* La2YNi2B2N3 in I4/mmm, O on the N site (next to 1 B), 1 in 15: PBEsol+DMFT largest paramagnetic-state d-shell local moment at long times 0.024 μB, largest instantaneous d-shell moment m_inst 0.784 μB